gas-phase reaction MgF → Mg + F by ωB97M(2)//PBE0-D3(BJ) (remark: not checked against measurements) => bond strength as the dissociation enthalpy at T = 298 K 428.8 kJ mol⁻¹
gas-phase reaction Si(NMe2)3(OH) → Si(NMe2)3 + OH by PBE0-D3(BJ) (remark: not checked against measurements) => bond strength as the dissociation enthalpy at T = 298 K 533.9 kJ mol⁻¹, ΔrS(298 K, 1 bar) 170 J/(mol K)
gas-phase reaction Al(acac)3 → Al(acac)2 + acac, acac: acetylacetonato by r²SCAN-D4//PBE0-D3(BJ) (remark: not checked against measurements; the program warned about an electronic state) => bond strength as the dissociation enthalpy at T = 298 K 396.7 kJ mol⁻¹
gas-phase reaction Co(dmp)2 → Co(dmp) + dmp, dmp: 3-dimethylaminopropyl by ωB97M(2)//PBE0-D3(BJ) (remark: not checked against measurements; far from the other functionals; a ground state's spin is unsure) => bond strength as the dissociation enthalpy at T = 298 K 353.6 kJ mol⁻¹
gas-phase reaction MgCp2(PMe3) → MgCp2 + PMe3 by ωB97M(2)//PBE0-D3(BJ) (remark: not checked against measurements) => bond strength as the dissociation enthalpy at T = 298 K 27.5 kJ mol⁻¹
the gas-phase reaction GaCl2(SMe) → GaCl2 + SMe by CCSD(T)//PBE0-D3(BJ) (remark: not checked against measurements) => bond strength as the dissociation enthalpy at T = 298 K 323.0 kJ mol⁻¹
gas-phase reaction MnCp(CO)2(NH3) → MnCp(CO)2 + NH3 by r²SCAN-D4//PBE0-D3(BJ) (remark: this method missed its lab check; a ground state's spin is unsure) => bond strength as the dissociation enthalpy at T = 298 K 118.0 kJ mol⁻¹
gas-phase reaction MoO2 → MoO + O by ωB97M-V//PBE0-D3(BJ) (remark: not checked against measurements) => bond strength as the dissociation enthalpy at T = 298 K 614.0 kJ mol⁻¹, ΔG (298 K, 1 bar) 576 kJ mol⁻¹, ΔG (500 K, 1 bar) 550 kJ mol⁻¹, ΔG (700 K, 1 bar) 523 kJ mol⁻¹
gas-phase reaction Sn(SiH3)Cl3 → Sn(SiH3)Cl2 + Cl by r²SCAN-D4//PBE0-D3(BJ) => bond strength as the dissociation enthalpy at T = 298 K 354.6 kJ mol⁻¹
gas-phase reaction Ta(NtBu)F3 → Ta(NtBu)F2 + F by PBE0-D3(BJ) => bond strength as the dissociation enthalpy at T = 298 K 611.6 kJ mol⁻¹, ΔrS(298 K, 1 bar) 165 J/(mol K)
gas-phase reaction SbH2(SH) → SbH2 + SH by PBE0-D3(BJ) (remark: not checked against measurements) => bond strength as the dissociation enthalpy at T = 298 K 251.2 kJ mol⁻¹, ΔrS(298 K, 1 bar) 137 J/(mol K)
the gas-phase reaction GeMeF3 → GeMeF2 + F by PBE0-D3(BJ) => bond strength as the dissociation enthalpy at T = 298 K 522.9 kJ mol⁻¹, ΔrS(298 K, 1 bar) 153 J/(mol K)
gas-phase reaction Si(NiPr2)(OMe)3 → Si(OMe)3 + NiPr2 by ωB97M(2)//PBE0-D3(BJ) (remark: not checked against measurements) => bond strength as the dissociation enthalpy at T = 298 K 427.1 kJ mol⁻¹
gas-phase reaction W(PF3)5 → W(PF3)4 + PF3 by PBE0-D3(BJ) (remark: this method missed its lab check) => bond strength as the dissociation enthalpy at T = 298 K 198.6 kJ mol⁻¹, ΔrS(298 K, 1 bar) 156 J/(mol K)
gas-phase reaction La(OiPr)3 → La(OiPr)2 + OiPr by ωB97M(2)//PBE0-D3(BJ) (remark: not checked against measurements) => bond strength as the dissociation enthalpy at T = 298 K 448.8 kJ mol⁻¹
the gas-phase reaction AlCl2(NiPr2) → AlCl2 + NiPr2 by ωB97M(2)//PBE0-D3(BJ) (remark: not checked against measurements) => bond strength as the dissociation enthalpy at T = 298 K 386.8 kJ mol⁻¹
gas-phase reaction Ru(allyl)2 → Ru(allyl) + allyl by ωB97M-V//PBE0-D3(BJ) in PySCF (remark: not checked against measurements; unsure, as CCSD(T) disagrees; a ground state's spin is unsure) => bond strength as the dissociation enthalpy at T = 298 K 309.8 kJ mol⁻¹
gas-phase reaction NiCp(allyl) → NiCp + allyl by CCSD(T)//PBE0-D3(BJ) (remark: not checked against measurements; a large T1 diagnostic; the program warned about an electronic state) => bond strength as the dissociation enthalpy at T = 298 K 358.6 kJ mol⁻¹
the gas-phase reaction In(triaz)3 → In(triaz)2 + triaz, triaz: 1,3-diisopropyltriazenido by r²SCAN-D4//PBE0-D3(BJ) (remark: not checked against measurements) => bond strength as the dissociation enthalpy at T = 298 K 297.0 kJ mol⁻¹
gas-phase reaction Mg(acac)2(OH2) → Mg(acac)2 + H2O, acac: acetylacetonato by CCSD(T)//PBE0-D3(BJ) (remark: not checked against measurements) => bond strength as the dissociation enthalpy at T = 298 K 40.5 kJ mol⁻¹
gas-phase reaction ZrF4(C2H4) → ZrF4 + C2H4 by r²SCAN-D4//PBE0-D3(BJ) (remark: not checked against measurements) => bond strength as the dissociation enthalpy at T = 298 K 30.8 kJ mol⁻¹
the gas-phase reaction ZnCl(acac) → ZnCl + acac, acac: acetylacetonato by CCSD(T)//PBE0-D3(BJ) (remark: not checked against measurements) => bond strength as the dissociation enthalpy at T = 298 K 420.8 kJ mol⁻¹
the gas-phase reaction InCl2(NH2) → InCl(NH2) + Cl by ωB97M(2)//PBE0-D3(BJ) (remark: not checked against measurements) => bond strength as the dissociation enthalpy at T = 298 K 377.7 kJ mol⁻¹
the gas-phase reaction ZnEt2(NH2Me) → ZnEt2 + MeNH2 by ωB97M-V//PBE0-D3(BJ) (remark: not checked against measurements) => bond strength as the dissociation enthalpy at T = 298 K 41.5 kJ mol⁻¹, ΔG (298 K, 1 bar) -7 kJ mol⁻¹, ΔG (500 K, 1 bar) -41 kJ mol⁻¹, ΔG (700 K, 1 bar) -74 kJ mol⁻¹
the gas-phase reaction RhCl → Rh + Cl by ωB97M-V//PBE0-D3(BJ) (remark: not checked against measurements; spin-orbit coupling is treated only roughly; spin-contaminated; a ground state's spin is unsure) => bond strength as the dissociation enthalpy at T = 298 K 363.0 kJ mol⁻¹, ΔG (298 K, 1 bar) 335 kJ mol⁻¹, ΔG (500 K, 1 bar) 315 kJ mol⁻¹, ΔG (700 K, 1 bar) 295 kJ mol⁻¹
the gas-phase reaction AlH2(SH) → AlH2 + SH by ωB97M(2)//PBE0-D3(BJ) (remark: not checked against measurements) => bond strength as the dissociation enthalpy at T = 298 K 407.8 kJ mol⁻¹
gas-phase reaction BiMe2(NEtMe) → BiMe2 + NEtMe by ωB97M-V//PBE0-D3(BJ) (remark: not checked against measurements) => bond strength as the dissociation enthalpy at T = 298 K 173.4 kJ mol⁻¹, ΔG (298 K, 1 bar) 115 kJ mol⁻¹, ΔG (500 K, 1 bar) 76 kJ mol⁻¹, ΔG (700 K, 1 bar) 38 kJ mol⁻¹
gas-phase reaction Ti(NMe2)4(OMe2) → Ti(NMe2)4 + Me2O by r²SCAN-D4//PBE0-D3(BJ) (remark: not checked against measurements; a ligand is only loosely held) => bond strength as the dissociation enthalpy at T = 298 K 12.6 kJ mol⁻¹
the gas-phase reaction SbH2 → SbH + H by ωB97M(2)//PBE0-D3(BJ) => bond strength as the dissociation enthalpy at T = 298 K 259.9 kJ mol⁻¹
gas-phase reaction BMe2(OH) → BMe(OH) + Me by PBE0-D3(BJ) (remark: not checked against measurements) => bond strength as the dissociation enthalpy at T = 298 K 420.4 kJ mol⁻¹, ΔrS(298 K, 1 bar) 159 J/(mol K)
the gas-phase reaction Mg(acac)2 → Mg(acac) + acac, acac: acetylacetonato by CCSD(T)//PBE0-D3(BJ) (remark: not checked against measurements) => bond strength as the dissociation enthalpy at T = 298 K 526.4 kJ mol⁻¹
gas-phase reaction ZnCl(OSiH3) → Zn(OSiH3) + Cl by ωB97M-V//PBE0-D3(BJ) => bond strength as the dissociation enthalpy at T = 298 K 437.0 kJ mol⁻¹, ΔG (298 K, 1 bar) 397 kJ mol⁻¹, ΔG (500 K, 1 bar) 370 kJ mol⁻¹, ΔG (700 K, 1 bar) 342 kJ mol⁻¹